α-cristobalite SiO2(101) surface with 4.9 single silanol groups per nm², band of the symmetric C-H stretch of CH3 bonded to Si (2 modes per cell) at the reacting site after the step O-H* + SiMe3(OMe) → O-SiMe2(OMe)* + CH4, in-plane cell area of 1.6 nm² by r2SCAN+rVV10 (remark: such values missed their lab check in r2SCAN+rVV10; the product may have lower forms) => intensity-weighted centroid of the harmonic frequencies 3017 1/cm, fundamental frequency in the Morse oscillator model 2891 1/cm, harmonic wavenumber ν̃ of the deuterated analogue (D instead of H) 2168 1/cm
4H-SiC, pair made of Mg substituting for Si and Cl substituting for C, 4H polytype, charge 0, C1 symmetry, local vibrational mode: the only one, mostly of atoms other than the defect's Mg by DFT (r2SCAN) (remark: may lie within the host's longitudinal optical band) => harmonic vibrational wavenumber 970 1/cm
hydroxylated bixbyite Y2O3(111), with 3.1 bridging OH per nm², band of the rock of CH3 bonded to Si (the highest in wavenumber of 3 such; 3 modes per cell) at the reacting site after the step O-H* + SiMe3(NMe2) → O-SiMe3* + HNMe2, 1.9 nm² cell by r2SCAN+rVV10 (remark: such values missed their lab check in r2SCAN+rVV10; the product may have lower forms) => intensity-weighted centroid of the harmonic frequencies 845 1/cm, harmonic wavenumber ν̃ of the deuterated analogue (D instead of H) 726 1/cm
GaP, pair made of O substituting for P and N substituting for P, charge +1, Cs symmetry, local vibrational mode: the 2nd highest of 6 by RPBE at r2SCAN's lattice => vibrational wavenumber in the harmonic approximation using a cell with 64 sites and a single k point 464 1/cm
ZnO, pair made of Na substituting for Zn and N substituting for O, charge +2, C1 symmetry, local vibrational mode: the highest of 2, mainly a stretch of O-N by RPBE at r2SCAN's lattice (remark: its lab check passed, but had no case like this) => harmonic vibrational wavenumber 1401 1/cm
amorphous InGaZnO4 slab bearing 6.9 OH per square nanometer of surface, band of the Ga-O stretch of OH bonded to two Ga (mixed with the In-O stretch of OH bonded to Ga and In; the lower in wavenumber of 2 such; one mode per cell) at the reacting site after the step O-GaMe2* + H2O → O-GaMe(OH)* + CH4 (earlier: GaMe3 binds at O-H and loses Me as CH4), in-plane cell area of 1.2 nm² by r2SCAN+rVV10 (remark: such values missed their lab check in r2SCAN+rVV10; one small patch, and a learned potential made the glass; the product may have lower forms; less sure, as it couples to atoms that were held) => ω_harm 426 1/cm, harmonic wavenumber ν̃ of the deuterated analogue (D instead of H) 403 1/cm
hydroxylated monoclinic ZrO2(001), with 7.5 bridging OH per nm², band of the skeletal bend at Mo bonded to Cl and five O (mixed with the antisymmetric Zr-O stretch of O bonded to Mo and two Zr; one mode per cell) at the reacting site after the step O-H* + MoO2Cl2 → O-MoO2Cl* + HCl, 1.1 nm² cell by DFT (PBEsol) (remark: such values missed their lab check in r2SCAN+rVV10; the product may have lower forms; less sure, as it couples to atoms that were held) => ω_harm 591 1/cm
wurtzite AlN [P63mc], Zr on Al's site next to interstitial N, charge 0, Cs symmetry, local vibrational mode: the only one by RPBE at r2SCAN's lattice => harmonic vibrational wavenumber 1095 1/cm
pristine Au(111), band of the Au-Si stretch of Si bonded to Au and three C (mixed with the skeletal bend at Si bonded to Au and three C; one mode per cell) at the reacting site after the step SiMe3(NMe2) → SiMe3* + NMe2*, in-plane cell area of 1.2 nm² by r2SCAN+rVV10 (remark: such values missed their lab check in r2SCAN+rVV10; the real surface's full reconstruction is left out; the product may have lower forms) => ω_harm 305 1/cm, harmonic wavenumber ν̃ of the deuterated analogue (D instead of H) 278 1/cm
hydroxyl-terminated α-Al2O3(0001) (15.3 μ-OH/nm²), band of the Al-O stretch of OH bonded to two Al and Hf (the higher in wavenumber of 2 such; one mode per cell) at the reacting site before the step O-H* + (O)2HfCl2* → (O)3HfCl* + HCl (earlier: HfCl4 binds at O-H and loses Cl as HCl, then the grafted group loses Cl as HCl to another O-H), in-plane cell area of 1.4 nm² by DFT (PBEsol) (remark: such values missed their lab check in r2SCAN+rVV10; less sure, as it couples to atoms that were held) => ω_harm 671 1/cm
clean (010) surface of the β polymorph of Ga2O3, band of the rock of CH3 bonded to Si (mixed with the antisymmetric Si-C stretch of CH3 bonded to Si; the 2nd highest in wavenumber of 3 such; 2 modes per cell) at the reacting site after the step SiMe3(NMe2) → SiMe3* + NMe2*, in-plane cell area of 1.4 nm² by DFT (PBEsol) (remark: such values missed their lab check in r2SCAN+rVV10; the product may have lower forms) => intensity-weighted centroid of the harmonic frequencies 728 1/cm
ZrSiO4 [No. 141], pair made of a vacancy on the Si sublattice and P substituting for Si, charge 0, Cs symmetry, local vibrational mode: the 2nd highest of 2 by DFT (r2SCAN) (remark: its lab check passed, but had no case like this; may lie within the host's longitudinal optical band) => harmonic vibrational wavenumber 1120 1/cm
β-Si3N4(0001) surface terminated with 6.0 NH2 and 6.0 NH per nm², band of the C-C stretch of CH bonded to two C and Ru (the lower in wavenumber of 2 such; one mode per cell) at the reacting site after the step N-H* + RuCp2 → N-Ru(C5H5)* + CpH, in-plane cell area of 1.5 nm² by HSE06-D3(BJ) (remark: such values missed their lab check in r2SCAN+rVV10; the product may have lower forms) => ω_harm 1140 1/cm
otherwise H-terminated Ge(001)-2×1, band of the rock of BH2 bonded to two Ge (mixed with the twist of BH2 bonded to two Ge; one mode per cell) at the reacting site after the step B2H6(g) → BH3* + BH3(g) (at the two atoms of one dimer (bare Ge and bare Ge)), in-plane cell area of 2.6 nm² by DFT (PBEsol) (remark: the product may have lower forms) => ω_harm 564 1/cm
pristine Mo(110), band of the symmetric Si-C stretch of CH3 bonded to Mo and Si (one mode per cell) at the reacting site after the step SiMe3(NMe2) → SiMe3* + NMe2*, in-plane cell area of 1.1 nm² by r2SCAN+rVV10 (remark: such values missed their lab check in r2SCAN+rVV10; the product may have lower forms) => ω_harm 591 1/cm, harmonic wavenumber ν̃ of the deuterated analogue (D instead of H) 555 1/cm
GaN, pair made of Be substituting for Ga and Be substituting for Ga, charge -1, Cs symmetry, local vibrational mode: the 6th highest of 9, in a phonon gap by DFT (r2SCAN) (remark: its lab check passed, but had no case like this) => harmonic vibrational wavenumber 459 1/cm
Si0.5Ge0.5(100) with OH at each dimer's Si site and H at its Ge site, arranged on alternate sides of the dimer row, band of the Ge-H stretch of GeH bonded to three Si (one mode per cell) at the reacting site after the step O-H* + SiMe3(NMe2) → O-SiMe3* + HNMe2, in-plane cell area of 1.2 nm² by r2SCAN+rVV10 (remark: one random arrangement of the alloy; the product may have lower forms) => ω_harm 2079 1/cm, fundamental frequency in the Morse oscillator model 1998 1/cm, harmonic wavenumber ν̃ of the deuterated analogue (D instead of H) 1480 1/cm
m-WO3(001) surface without adsorbates, band of the W-O stretch of O bonded to Hf and W (one mode per cell) at the reacting site after the step HfCl4 → HfCl3* + Cl*, in-plane cell area of 1.1 nm² by r2SCAN+rVV10 (remark: such values missed their lab check in r2SCAN+rVV10; the product may have lower forms) => ω_harm 806 1/cm
MgO, pair made of N substituting for O and B substituting for Mg, charge 0, Cs symmetry, local vibrational mode: the 2nd highest of 4 by PBEsol at r2SCAN's lattice (remark: its lab check passed, but had no case like this) => harmonic vibrational wavenumber 938 1/cm
2H-MoS2 [P63/mmc], P on S's site next to a vacancy of Mo, 2H polytype, at the measured lattice, charge -3, C1 but nearly Cs symmetry, local vibrational mode: the 2nd highest of 2, in a phonon gap by RPBE (remark: its lab check passed, but had no case like this; the structure may be metastable in r2SCAN) => harmonic vibrational wavenumber 261 1/cm
pristine Al(111), band of the rock of CH3 bonded to N (the 3rd highest in wavenumber of 3 such; one mode per cell) at the reacting site after the step SiMe3* → SiMe2* + Me* (earlier: SiMe3(NMe2) dissociates at its bond to NMe2), in-plane cell area of 1.1 nm² by r2SCAN+rVV10 (remark: such values missed their lab check in r2SCAN+rVV10; the product may have lower forms) => ω_harm 1103 1/cm, harmonic wavenumber ν̃ of the deuterated analogue (D instead of H) 843 1/cm
sinoite (Si2N2O), pair made of antisite N on the O sublattice and B substituting for Si, charge +2, C1 symmetry, local vibrational mode: the 2nd highest of 2 by HSE06 at r2SCAN's lattice (remark: its lab check passed, but had no case like this; the ground state's spin is unsure) => harmonic vibrational wavenumber 1463 1/cm
otherwise H-covered Si(001)-2×1, band of the symmetric Ge-H stretch of GeH2 bonded to two Ge (one mode per cell) at the reacting site after the step Ge2H6(g) → Ge2H5* + H* (at the two atoms of one dimer (bare Si and bare Ge)), 2.4 nm² cell by DFT (PBEsol) (remark: the product may have lower forms) => ω_harm 2044 1/cm
pristine Ru(0001), band of the C-C stretch of CH bonded to two C and Co (the lower in wavenumber of 2 such; one mode per cell) at the reacting site after the step CoCp(CO)2 → Co(C5H5)(CO)* + CO*, in-plane cell area of 1.0 nm² by DFT (PBEsol) (remark: such values missed their lab check in r2SCAN+rVV10; the product may have lower forms) => ω_harm 1117 1/cm
pristine Ir(111), band of the bend of IrH bonded to 9 Ir (the lower in wavenumber of 2 such; one mode per cell) at the reacting site before the step Et* + H* → C2H6 (earlier: C2H6 dissociates at a bond to H), in-plane cell area of 1.0 nm² by rev-vdW-DF2 (remark: such values missed their lab check in r2SCAN+rVV10) => ω_harm 389 1/cm
ZnSe, pair made of a vacancy on the Zn sublattice and Al substituting for Zn, charge -1, Cs symmetry, local vibrational mode: the highest of 3, mainly a stretch of Se-Al by DFT (r2SCAN) => harmonic vibrational wavenumber 381 1/cm, vibrational wavenumber in the harmonic approximation using a cell with 64 sites and a single k point 386 1/cm
TiN(111), with a full layer of O in the places of the next N, and H on one O in three, band of the antisymmetric Ti-O stretch of O bonded to three Ti (16 modes per cell), 0.9 nm² cell by r2SCAN+rVV10 (remark: such values missed their lab check in r2SCAN+rVV10; an idealized termination) => intensity-weighted centroid of the harmonic frequencies 414 1/cm, harmonic wavenumber ν̃ of the deuterated analogue (D instead of H) 409 1/cm
pristine Cu(111), band of the symmetric C-H stretch of CH3 bonded to Si (3 modes per cell) at the reacting site after the step SiMe3(NMe2) → SiMe3* + NMe2*, in-plane cell area of 0.9 nm² by rev-vdW-DF2 (remark: such values missed their lab check in r2SCAN+rVV10; the product may have lower forms) => intensity-weighted centroid of the harmonic frequencies 2899 1/cm
HfO2 [Pca21], C on O's site next to Zr on Hf's site, charge +1, at a 4-fold site of O, C1 symmetry, local vibrational mode: the only one, mainly a stretch of O-C by PBEsol at r2SCAN's lattice (remark: its lab check passed, but had no case like this) => harmonic vibrational wavenumber 961 1/cm
ZnTe [F-43m], interstitial H, charge -1, C2v symmetry, local vibrational mode: the 3rd highest of 4, a bend or wag of H across its bonds to Zn and Zn by HSE06 at r2SCAN's lattice => vibrational wavenumber in the harmonic approximation using a cell with 64 sites and a single k point 682 1/cm
InP, pair made of C substituting for P and C substituting for P, charge +2, Cs symmetry, local vibrational mode: the highest of 5, mainly a stretch of C-C by HSE06 at r2SCAN's lattice => vibrational wavenumber in the harmonic approximation using a cell with 64 sites and a single k point 1912 1/cm
α-BeO, pair made of B substituting for Be and B substituting for Be, charge -1, C1 symmetry, local vibrational mode: the only one, shared by the defect's B and B by HSE06 at r2SCAN's lattice (remark: its lab check passed, but had no case like this) => harmonic vibrational wavenumber 1232 1/cm